First-principles data

LAK on r2SCAN geometries predicts that an In atom (bonded to 5 O at 2.07 to 2.26 Å) in amorphous InGaZnO4 (defect-free, quenched sample 7) (remark: such values missed their lab check, which had only other elements; a learned potential made the glass) has a ¹¹⁵In nuclear quadrupole coupling constant (C_Q) of -168 MHz.